Simulation summary

We ran RPBE at r2SCAN's lattice on a C dopant on a B site (C_B) in c-boron nitride (Td configuration in charge state +1) and found that its mean distance from C to 4 N neighbours (for the defect's C) is 1.508 Å.